Simulation summary

[r2SCAN] InGaZnO4 with an amorphous structure, 11 non-hydroxyl O atoms (those within 4 Å of the defect) at interstitial H (charge -1; as a hydroxyl; nearest metals Ga at 2.3 Å, In at 2.8 Å, In at 2.9 Å, In at 3.2 Å and In at 3.3 Å) (remark: not checked against measurements; a learned potential made the glass; it may ionize in a larger cell; metals trap two of the electrons, and in HSE06 such forms are almost never as stable as charge +1; without the cell's charged background, about 0.2 eV higher per unit of positive charge): initial-state ⟨EB(defect) − EB(no defect)⟩ for the O 1s level of the same atoms = -0.23 eV